Calculated properties

| Crystal | Case | Theory | Remark | Result |
|---|---|---|---|---|
| Ge DB (Ge_2Si back-bonded) near SiO2/relaxed Si0.25Ge0.75(001) | 0.5 Å into the Si0.25Ge0.75 from interface 2 | HSE06 | one site in one model | total spin moment in charge state -1 0.00 Bohr magnetons; nearest-neighbor distance of the Ge atom, to Si, charge state -1 2.504 Å; intrinsic atomic orbital (IAO) partial charge of Ge in charge state -1 -0.24 e |
| gas-phase reaction e + InFCl2 → InCl2 + F⁺ + 2e | - | CCSD(T)//ωB97X-D3(BJ) | not checked against measurements | 0 K thermochemical threshold energy 21.87 eV |